- CO2 (carbon dioxide) (Pbcn), pressure: 2 GPa: HSE06+D3 calculated energy band gap 8.5 eV